First-principles data

Crystal & Case & Method & Remark & Result \\
\hline
T-phase (P42/nmc) Hf$_{0.5}$Zr$_{0.5}$O$_{2}$ (110) film with 4 layers of metal ions and vacuum on both sides & indexed on a 3.6 × 3.6 × 5.2 Å cell, Hf and Zr in alternate planes, with 2 H2O taken up on each face per 26 Å² cell & r²SCAN on r²SCAN+rVV10 geometries & the same calculation in r2SCAN+rVV10 missed its lab check & surface formation energy (mean of both faces, relative to the crystal and free H2O at 0 K) -0.3 J/m2 \\
a free-standing (101) film of 8 cation layers cut from polar orthorhombic (Pca21) ZrO2 & polar axis c, at -3% biaxial strain, with 1 × (OH⁻ added on the positive face and H⁺ added on the negative face) per 35 Å² cell & PBEsol on r²SCAN+rVV10 geometries & not checked against measurements & surface formation energy (mean of both faces, relative to the equally strained crystal and free H2O at 0 K) 1.0 J/m2; energy relative to the bulk monoclinic (P21/c) phase without strain and free H2O at 0 K 393.7 meV per cation; energy of the corresponding bulk at the same strain with respect to unstrained monoclinic (P21/c) bulk 113.3 meV per cation \\
unsupported (010) nanosheet comprising 6 cationic layers of orthorhombic Pca21-HfO$_{2}$ & polar axis c, with 2 HF taken up on each face per 26 Å² cell & r²SCAN+rVV10 & not checked against measurements & surface formation energy (mean of both faces, relative to the crystal and free HF at 0 K) -0.8 J/m2; ΔE vs. bulk m-phase (P21/c) and free HF at 0 K -177.7 meV per cation; energy of the uncleaved crystal above the bulk monoclinic phase (space group P21/c) 44.8 meV per cation; average adsorption energy E$_{ads}$ per HF molecule, referenced to the clean slab (negative if favourable) -2.581 eV \\